CH2OH adsorbed on Ir(111) precovered with 1.9 (EtCp) per nm² (1.61 nm² cell) was studied in rev-vdW-DF2 (remark: this method missed its lab check on clean surfaces), where its formation energy (against CH4(g), H2O(g) and H2(g)) equals 0.93 eV.
Within optB88-vdW//rev-vdW-DF2, COOH adsorbed on Rh(211) precovered with hexafluoroacetylacetonate at 1.7 per nm² (1.78 nm² cell, hfac: hexafluoroacetylacetonate) (remark: the same calculation in rev-vdW-DF2 missed its lab check on clean surfaces; the layer has a lower arrangement that the search missed; the search may have missed a lower arrangement of the layer) is found to have a formation energy (against H2O(g), CH4(g) and H2(g)) of 0.61 eV.